Q: What does r²SCAN give for interstitial H (charge -1; with two electrons trapped on metals) in a-In-Ga-O (cation ratio In:Ga = 1:5) (remark: not checked against measurements; a learned potential made the glass; without the cell's charged background, about 0.2 eV higher per unit of positive charge; with the core hole its sign may differ; some sites may ionize in a larger cell; some sites aren't minima in HSE06; most sites include a lasting rearrangement of the glass; most sites are probably less stable than at charge +1)?
A: The ΔBE(O 1s) (initial state, with defect minus without for the same atoms, mean over non-OH O at r ≤ 4 Å from the defect, 33-site average) is -0.07 eV, the initial-state O 1s core-electron binding energy shift (ΔCEBE) from the same atoms in the defect-free host, averaged over non-hydroxyl O within 4 Å of the defect, minimum of 33 sites sampled is -0.30 eV and the defect-induced change in the average initial-state 1s binding energy of the same non-hydroxyl oxygen atoms within 4 Å of the defect (maximum across 33 sites) is 0.15 eV.

Q: What does r²SCAN give for an O atom (bonded to 3 In; 3.04 Å from the defect) at an O vacancy holding one H (charge +1; as H on metal; the missing O was bonded to 3 In; nearest metals In at 2.0 Å, In at 2.3 Å, In at 3.4 Å, In at 3.6 Å and In at 3.8 Å) in a-In-Zn-O (cation ratio In:Zn = 2:1) (remark: not checked against measurements; a learned potential made the glass; without the cell's charged background, about 0.2 eV higher per unit of positive charge; with the core hole its sign may differ)?
A: The O 1s binding energy shift in the initial-state approximation, relative to the O mean in the pristine film is -0.30 eV and the O 1s binding energy shift in the initial-state approximation, relative to the same atom without the defect is -0.06 eV.

Q: What does r²SCAN give for an O atom (bonded to 4 In; 3.07 Å from the defect) at interstitial H (charge -1; as H on metal; nearest metals In at 2.0 Å, In at 2.0 Å, Ga at 3.0 Å, Ga at 3.2 Å and In at 3.5 Å) in a-In-Ga-O (cation ratio In:Ga = 2:1) (remark: not checked against measurements; a learned potential made the glass; usually not the lowest form at this charge; includes a lasting rearrangement of the glass; without the cell's charged background, about 0.2 eV higher per unit of positive charge; with the core hole its sign may differ)?
A: The O 1s binding energy shift in the initial-state approximation, relative to the O mean in the pristine film is -0.44 eV and the O 1s binding energy shift in the initial-state approximation, relative to the same atom without the defect is -0.10 eV.

Q: What does r²SCAN give for an O atom (bonded to 3 In and 1 Zn; 2.94 Å from the defect) at an O vacancy with one H 2.6 Å away (charge -1; as H on metal; the missing O was bonded to 1 In, 1 Ga and 2 Zn; the metals nearest to the vacant site are Ga at 1.6 Å, In at 1.7 Å, Zn at 2.2 Å, Zn at 2.3 Å and Zn at 3.6 Å) in non-crystalline In–Ga–Zn oxide with [In]:[Ga]:[Zn] = 2:1:1 (remark: not checked against measurements; a learned potential made the glass; metals trap two of the electrons, and in HSE06 such forms are almost never as stable as charge +1; without the cell's charged background, about 0.2 eV higher per unit of positive charge; with the core hole its sign may differ)?
A: The O 1s binding energy shift in the initial-state approximation, relative to the O mean in the pristine film is -0.14 eV and the O 1s binding energy shift in the initial-state approximation, relative to the same atom without the defect is -0.23 eV.

Task: estimate the r²SCAN result for an O atom (neighbours Ga at 1.86 Å (which has 4 O), Zn at 1.95 Å (3 O), Zn at 2.10 Å (4 O), Zn at 2.13 Å (4 O); 2.48 Å from the defect) at an O vacancy holding one H (charge +1; as H on metal; the missing O was bonded to 2 Ga and 1 Zn; nearest metals Zn at 1.9 Å, Ga at 2.0 Å, Ga at 2.5 Å, Ga at 3.1 Å and Ga at 3.2 Å) in a-Ga-Zn-O (cation ratio Ga:Zn = 2:1) (remark: not checked against measurements; a learned potential made the glass; without the cell's charged background, about 0.2 eV higher per unit of positive charge; with the core hole its sign may differ).
Answer: O 1s binding energy shift in the initial-state approximation, relative to the O mean in the pristine film 0.79 eV and O 1s binding energy shift in the initial-state approximation, relative to the same atom without the defect 0.64 eV

Q: What does r²SCAN give for an O atom (bonded to 1 Ga and 3 Zn; 2.82 Å from the defect) at an O vacancy (charge +2; the missing O was bonded to 1 Ga and 2 Zn; nearest metals Zn at 2.0 Å, Zn at 2.7 Å, Ga at 2.7 Å, Zn at 2.8 Å and Zn at 3.0 Å) in a-Ga-Zn-O (cation ratio Ga:Zn = 1:5) (remark: not checked against measurements; a learned potential made the glass; includes a lasting rearrangement of the glass; without the cell's charged background, about 0.2 eV higher per unit of positive charge; with the core hole its sign may differ)?
A: The O 1s binding energy shift in the initial-state approximation, relative to the O mean in the pristine film is 0.60 eV and the O 1s binding energy shift in the initial-state approximation, relative to the same atom without the defect is 0.03 eV.

Task: estimate the r²SCAN result for an O atom (bonded to 2 Ga and 1 Zn; 3.69 Å from the defect) at an O vacancy holding two H (charge +2; as one H on metal and a hydroxyl; the missing O was bonded to 1 In, 1 Ga and 1 Zn; nearest metals Ga at 2.0 Å, In at 2.2 Å, Zn at 2.2 Å, Ga at 3.2 Å and Ga at 3.8 Å) in amorphous In-Ga-Zn oxide (In:Ga:Zn = 1:4:1) (remark: not checked against measurements; a learned potential made the glass; without the cell's charged background, about 0.2 eV higher per unit of positive charge; with the core hole its sign may differ).
Answer: O 1s binding energy shift in the initial-state approximation, relative to the O mean in the pristine film -0.01 eV and O 1s binding energy shift in the initial-state approximation, relative to the same atom without the defect 0.01 eV

Task: estimate the r²SCAN result for an O atom (bonded to 2 Ga and 2 Zn; 3.24 Å from the defect) at an O vacancy holding two H (charge +2; as one H on metal and a hydroxyl; the missing O was bonded to 4 Zn; nearest metals Zn at 1.8 Å, Zn at 2.1 Å, Zn at 2.7 Å, Zn at 2.9 Å and Ga at 3.5 Å) in non-crystalline In–Ga–Zn oxide with [In]:[Ga]:[Zn] = 1:3:6 (remark: not checked against measurements; a learned potential made the glass; without the cell's charged background, about 0.2 eV higher per unit of positive charge; with the core hole its sign may differ).
Answer: O 1s binding energy shift in the initial-state approximation, relative to the O mean in the pristine film 0.76 eV and O 1s binding energy shift in the initial-state approximation, relative to the same atom without the defect 0.40 eV

Task: estimate the r²SCAN result for an O atom (bonded to 2 Ga and 1 Zn; 3.41 Å from the defect) at an O vacancy holding two H (charge +2; as one H on metal and a hydroxyl; the missing O was bonded to 2 In, 1 Ga and 1 Zn; nearest metals Zn at 1.8 Å, Ga at 1.9 Å, In at 2.8 Å, In at 2.8 Å and In at 3.2 Å) in non-crystalline In–Ga–Zn oxide with [In]:[Ga]:[Zn] = 3:2:1 (remark: not checked against measurements; a learned potential made the glass; without the cell's charged background, about 0.2 eV higher per unit of positive charge; with the core hole its sign may differ).
Answer: O 1s binding energy shift in the initial-state approximation, relative to the O mean in the pristine film 0.60 eV and O 1s binding energy shift in the initial-state approximation, relative to the same atom without the defect 0.05 eV

Q: What does r²SCAN give for an O atom (bonded to 3 Ga; 3.75 Å from the defect) at interstitial H (charge -1; as H on metal; nearest metals Ga at 1.6 Å, Ga at 2.3 Å, Ga at 3.0 Å, Ga at 3.1 Å and Ga at 3.2 Å) in amorphous Ga2O3 (remark: not checked against measurements; a learned potential made the glass; usually not the lowest form at this charge; without the cell's charged background, about 0.2 eV higher per unit of positive charge; with the core hole its sign may differ)?
A: The O 1s binding energy shift in the initial-state approximation, relative to the O mean in the pristine film is -0.51 eV and the O 1s binding energy shift in the initial-state approximation, relative to the same atom without the defect is 0.06 eV.

Task: estimate the r²SCAN result for an O atom (bonded to 2 In and 2 Zn; 3.61 Å from the defect) at interstitial H (charge -1; as H on metal; nearest metals Zn at 1.6 Å, Zn at 1.7 Å, In at 3.3 Å, Zn at 3.5 Å and In at 3.6 Å) in a-In-Zn-O (cation ratio In:Zn = 1:1) (remark: not checked against measurements; a learned potential made the glass; usually not the lowest form at this charge; without the cell's charged background, about 0.2 eV higher per unit of positive charge; with the core hole its sign may differ).
Answer: O 1s binding energy shift in the initial-state approximation, relative to the O mean in the pristine film -0.27 eV and O 1s binding energy shift in the initial-state approximation, relative to the same atom without the defect -0.18 eV

Task: estimate the r²SCAN result for an O atom (bonded to 1 In and 2 Ga; 2.85 Å from the defect) at an O vacancy holding two H (charge +2; as one H on metal and a hydroxyl; the missing O was bonded to 2 In and 2 Ga; nearest metals Ga at 1.8 Å, In at 2.4 Å, Ga at 2.4 Å, In at 2.4 Å and Ga at 3.4 Å) in a-In-Ga-O (cation ratio In:Ga = 3:1) (remark: not checked against measurements; a learned potential made the glass; without the cell's charged background, about 0.2 eV higher per unit of positive charge; with the core hole its sign may differ).
Answer: O 1s binding energy shift in the initial-state approximation, relative to the O mean in the pristine film -0.09 eV and O 1s binding energy shift in the initial-state approximation, relative to the same atom without the defect -0.18 eV